Computed values

slab model of the orthorhombic Pbcn Hf0.5Zr0.5O2 (001) surface (free-standing, 4 cation layers), indices based on a 5.0 × 5.7 × 5.2 Å unit cell, layered Hf/Zr ordering, bare surfaces; HSE06 on r2SCAN+rVV10 geometries (remark: this method missed its lab check; the k-mesh can miss a band edge); IP (bulk VBM, average of both sides): 8.27 eV
free-standing (100) slab of polar orthorhombic (Pca21) ZrO2 with 6 cation layers, polar axis: c, biaxial strain: +1.5%, adsorbates: none; one-shot HSE06 on r2SCAN+rVV10 orbitals and geometries (remark: this method missed its lab check; it may have no barrier to the lower form; only metastable; the k-mesh can miss a band edge); IP (bulk VBM, average of both sides): 8.43 eV
substrate-free HfO2 film 8 cation layers thick, cut parallel to the (100) plane of the tetragonal P42/nmc crystal, ε∥ = +3% (biaxial), both faces clean, (hkl) in the 3.6 × 3.6 × 5.2 Å setting; r2SCAN+rVV10 (remark: not checked against measurements; the film left that phase as it relaxed, and what it became depends on the search; the k-mesh can miss a band edge); mean IE of the two faces: 6.13 eV; mean of the top- and bottom-surface EAs: 1.71 eV; calculated VBM–CBM gap (counting any surface states): 4.4 eV
a free-standing (112) film of 10 cation layers cut from anatase (I41/amd) TiO2, bare; one-shot HSE06 on r2SCAN+rVV10 orbitals and geometries (remark: this method missed its lab check; the k-mesh can miss a band edge); IP (bulk VBM, average of both sides): 8.87 eV